DFT results

Q: What does r2SCAN+rVV10 give for K3Bi2ScSe6 (C2/m)?
A: The electron effective mass for density of states calculations is 1.0 m_e, the effective density of states at the conduction band edge at room temperature is 2.5e+19 per cm³, the gap to the next-higher conduction band is 0.60 eV, the effective mass of holes is 0.71 m_e, the density-of-states mass md* for holes is 4.8 m_e and the effective density of states in the valence band at room temperature is 2.6e+20 per cm³.

Task: estimate the DFT-r2SCAN result for MgHf2ZrIr4 (R-3m).
Answer: dip position in the reflection spectrum 500 nm and reflectance at the dip minimum 35 %